DFT results

## Ru (space group Fm-3m, no. 225), S on Ru's site at the intrinsic stacking fault on (111)
r2SCAN (VASP) results
remark: not checked against measurements; the reference site may not be converged; a lower structure may be missing
segregation energy at the site closest to the fault plane (negative = bound): 0.535 eV
minimum segregation energy among sites near the fault, negative if attractive: 0.003 eV

## In1 Sb1 (space group F-43m, no. 216), O on Sb's site at the intrinsic stacking fault on (111), charge state +1
r2SCAN (VASP) results
remark: not checked against measurements; the reference site may not be converged; uncertain by about 0.005 eV from the potential step across the fault
dopant segregation energy at the site closest to the fault plane, taken from the side of the polar fault with the lower dopant energy, negative values meaning segregation is favored: -0.052 eV

## Re (space group P6_3/mmc, no. 194), Nb on Re's site at the I2 stacking fault on (0001)
r2SCAN meta-GGA results
remark: not checked against measurements
segregation energy at the site closest to the fault plane (negative = bound): -0.485 eV

## Ti (space group P6_3/mmc, no. 194), Au on Ti's site at the I2 stacking fault on (0001)
r2SCAN meta-GGA results
remark: not checked against measurements; this method probably overstates the magnetism
segregation energy at the site closest to the fault plane (negative = bound): -0.325 eV

## Rh (space group Fm-3m, no. 225), P on Rh's site at the coherent twin boundary on (111)
RPBE on r2SCAN geometries results
remark: not checked against measurements
minimum segregation energy among sites near the fault, negative if attractive: -0.064 eV

## one Pd atom filling a single Si vacancy in the uppermost plane of the Co/Si-terminated CoSi (100) facet
RPBE on rescaled rev-vdW-DF2 geometries results
remark: the same calculation in rev-vdW-DF2 missed its lab check on pure metals
energy change on moving the impurity to this site from an equivalent site 4.4 Å below the surface: -0.79 eV

## Ta (space group Im-3m, no. 229), La on Ta's site at the coherent twin boundary on (112), with an in-plane translation away from the ideal structure
RPBE on r2SCAN geometries results
remark: not checked against measurements
segregation energy on the site near the fault that is lowest in r2SCAN but not in this method, negative if bound: -0.111 eV

## one iridium atom incorporated in delta-phase Ni2Si at the silicon lattice site 0.6 Å below the (100) surface terminated by nickel, lattice parameters b < a < c
rev-vdW-DF2 results
remark: this method missed its lab check on pure metals
energy change on moving the impurity to this site from an equivalent site 3.5 Å below the surface: -0.36 eV

## Au (space group Fm-3m, no. 225), Zr on Au's site at the coherent twin boundary on (111)
r2SCAN (VASP) results
remark: not checked against measurements
segregation energy at the site closest to the fault plane (negative = bound): 0.041 eV
minimum segregation energy among sites near the fault, negative if attractive: -0.007 eV

## Pt (space group Fm-3m, no. 225), Se on Pt's site at the top of the slip by 1/6[11-2] on (111)
RPBE on r2SCAN geometries results
remark: not checked against measurements; a lower structure may be missing
segregation energy at the site closest to the fault plane (negative = bound): -0.229 eV

## ZrN (space group Fm-3m), Hf on Zr's site at the coherent twin boundary through the cations on (111)
RPBE on r2SCAN geometries results
remark: not checked against measurements
segregation energy at the site closest to the fault plane (negative = bound): 0.084 eV
minimum segregation energy among sites near the fault, negative if attractive: -0.053 eV

## substitutional As at a top-layer Al site of the Al-terminated NiAl(100) surface
BEEF-vdW on rescaled rev-vdW-DF2 geometries results
remark: the same calculation in rev-vdW-DF2 missed its lab check on pure metals; metastable, as the impurity lies lower away from the site; reference state: run without spin, though it may be magnetic
energy change on moving the impurity to this site from an equivalent site 5.7 Å below the surface: -1.89 eV

## Cd1 S1 (space group P6_3mc, no. 186), O on S's site at the I2 stacking fault on (0001), charge state 0
PBEsol on r2SCAN geometries results
remark: not checked against measurements
segregation energy at the site closest to the fault plane (negative = bound): 0.024 eV
minimum segregation energy among sites near the fault, negative if attractive: -0.001 eV

## As in place of one Ti atom 1.3 Å below the Si-terminated C49-TiSi2(021) surface, axes a < c < b, As relaxes off the site
rev-vdW-DF2 results
remark: this method missed its lab check on pure metals; the real surface would probably be partly covered by its own adatoms; metastable, as the impurity lies lower away from the site; reference state: metastable, as a structure with a displaced host atom lies lower
energy change on moving the impurity to this site from an equivalent site 4.5 Å below the surface: -1.98 eV

## substitutional Sb at the Si site 2.1 Å below the Sc-terminated ScSi(010) surface, axes labelled so that c < a < b
r2SCAN+rVV10 on rescaled rev-vdW-DF2 geometries results
remark: the same calculation in rev-vdW-DF2 missed its lab check on pure metals; reference state: run without spin, though it may be magnetic
energy change on moving the impurity to this site from an equivalent site 5.4 Å below the surface: -0.03 eV

## HfN (space group Fm-3m), C on N's site at the coherent twin boundary through the cations on (111)
r2SCAN meta-GGA results
remark: not checked against measurements; the reference site may not be converged
segregation energy at the site closest to the fault plane (negative = bound): 0.159 eV
minimum segregation energy among sites near the fault, negative if attractive: -0.026 eV
change in fault energy per 1% of sites, estimated for a dilute random solid solution: 6.4 mJ/m²